Simulation summary

tetragonal In2ScYN4 in P4mm, uniaxial [001] strain of -3% / r2SCAN meta-GGA / calculated smallest direct gap 1.104 eV
SrSnV2O8 in P-3m1, -1.5% biaxial strain in the (11-20) plane / r2SCAN+D3(BJ)-ATM / calculated smallest direct gap 3.803 eV
CsAcTeSe in R3m, -0.5% uniaxial strain along [11-20] / HISS / calculated smallest direct gap 3.272 eV
rhombohedral Al3B4N7 in R3m, at a pressure of 2.5 GPa / sX-LDA / calculated smallest direct gap 5.176 eV
monoclinic Hf3Sr2O8 in C2/m, at a pressure of 3 GPa / HISS+SOC / calculated smallest direct gap 7.018 eV
rhombohedral indium monoselenide, +1.5% shear deformation between [1-100] and [0001] / r2SCAN+D3(BJ) / calculated smallest direct gap 0.828 eV; vs measured: unstrained InSe (rhombohedral, R3m): smallest direct gap 1.35 eV
triclinic VCsOBrCl3 in P1, ε_biax = +2% in the (100) plane / N12-SX / calculated smallest direct gap 2.250 eV
orthorhombic LaYO3 in Pnma, at 3 GPa / HSE06 hybrid DFT / calculated smallest direct gap 6.365 eV
tetragonal Sn3GeO8 in P-4m2 / DFT (PBEsol) / calculated smallest direct gap 1.574 eV
rhombohedral CsClF6 in R-3, ε_biax = +0.8% in the (0001) plane / HSE06 hybrid DFT / calculated smallest direct gap 4.596 eV
rhombohedral Ti2Pt2GeSn in R3m / MGGAC / calculated smallest direct gap 1.325 eV
tetragonal magnesium indium selenide in I-42m, ε_biax = +1.6% in the (110) plane / r2SCAN meta-GGA / calculated smallest direct gap 1.443 eV